{"formula": "ZrC (zirconium carbide)", "sg": "Fm-3m", "case": "V_C–O complex, O at a site neighboring 6 Zr", "xc": "PBEsol on rescaled r2SCAN geometries", "remark": "not checked against measurements", "binding energy of interstitial oxygen to the vacancy excluding ZPE (positive for attraction) [eV]": 4.47, "Eb(O–vacancy) for interstitial O (positive = bound, incl. r²SCAN ZPE) [eV]": 4.47}